Simulation summary

Task: estimate the r²SCAN ΔSCF on r²SCAN+rVV10 geometries result for a C atom (in C4H12N2Zr; bonded to 3 H and N; one of 4 alike) of the adsorbed product of the step O-H* + O-Zr(NMe2)3* → (O)2Zr(NMe2)2* + HNMe2 (earlier: Zr(NMe2)4 binds at O-H and loses NMe2 as HNMe2) on amorphous SiO2 surface at a coverage of 4.1 OH per nm² (coverage = 0.69/nm2) (remark: its lab check passed, but had no case like this; one small patch, and a learned potential made the glass; the surface is metastable, as it has a lower form; the product may have lower forms).
Answer: binding energy Eb of the carbon 1s level with respect to the vacuum level of the surface without adsorbates (calibrated to one measured line) 291.17 eV